First-principles data

Formula & Space group & Functional & Remark & Longitudinal speed of sound in a polycrystal [km/s] & Transverse speed of sound in a polycrystal [km/s] & Elastic Debye temperature [K] \\
\hline
TaVMoCu & F$\bar{4}$3m, #216 & DFT-PBEsol & - & 4.845 & 1.875 & 259.4 \\
LiNbCu$_{4}$ & F$\bar{4}$3m, #216 & PET-OMat-S (machine-learned potential) & - & 4.937 & 2.589 & 363.0 \\
zinc-blende MgTe & - & PET-OMAD-S (machine-learned potential) & - & 3.726 & 1.542 & 161.3 \\
MoTaW$_{4}$ & Cmmm, #65 & DFT-PBEsol & - & 5.233 & 2.811 & 371.6 \\
CrCu$_{5}$ & Cmmm, #65 & DFT-r2SCAN & not the ground state & 5.030 & 2.511 & 365.2 \\
RbLiCdSeS & C222$_{1}$, #20 & DFT-PBEsol & - & 3.147 & 1.706 & 194.2 \\
SrAgI$_{5}$Br & P1, #1 & DFT-PBEsol & - & 1.808 & 0.957 & 92.76 \\
RhRuAl$_{2}$ & Fm$\bar{3}$m, #225 & PET-OMAD-S (machine-learned potential) & - & 6.538 & 3.738 & 524.9 \\